Simulation summary

crystal & space group & method & modulus of rigidity (Hill average) [GPa] & Hill-averaged Young's modulus [GPa] & second-order elastic constant C$_{11}$ [GPa] & second-order elastic constant C$_{12}$ [GPa] & second-order elastic constant C$_{13}$ [GPa] \\
\hline
CdO$_{2}$Sr & R$\bar{3}$m & DFT-PBEsol & 41.09 & 110.1 & 180.4 & 95.94 & 77.90 \\